DFT results

Sc2ZrNi4Si4 in Immm by r2SCAN meta-GGA -> ρλ product along the least favorable axis 28.6 ×10⁻¹⁶ Ω m²